Simulation summary

Formula  System  Theory  Remark  Spin polarisation near the Fermi level [%]
tetrataenite (NiFe)  (110) surface plane, 3.5 Å slab  GGA-PBEsol  doubtful  -56.80